When Fe5Ir (space group No. 65) is calculated with SevenNet-l3i5 (machine-learned potential), the GH is 73.27 GPa, the VRH-averaged elastic modulus E is 189.5 GPa, the VRH Poisson's ratio is 0.293, the longitudinal sound velocity vl (polycrystalline) is 4.799 km/s, the vt (polycrystal) is 2.597 km/s and the Debye temperature derived from elastic moduli is 376.8 K.
We ran r²SCAN on La6Pd9Au3Si2Sb10 (space group P1) (middle pair) and found that its shortest Si–Si distance is 4.253 angstrom.
We ran HSE06 on the point defect Cd_Te× (site 1 of 2) in Cd5S3Te2 (space group No. 8) (30-atom cell) and found that its computed max. energy gap near EF is 0.993 eV and its computed E_gap (HOMO-LUMO) is 0.993 eV. In the lab, CdS0.6Te0.4 (alloy) shows an optical gap of 1.54 eV (film, direct allowed transition, Tauc plot).
When the point defect V_Mo× (site 1 of 2) in TaMo2ReSe8 (space group No. 25) (24-atom cell) is calculated with r²SCAN, the density of states within about 0.4 eV of the Fermi energy is 0.371 states/eV per atom, the spin polarization ratio near the Fermi energy is 4.76 % and the maximum spin magnetic moment on a single atom is 0.348 μB.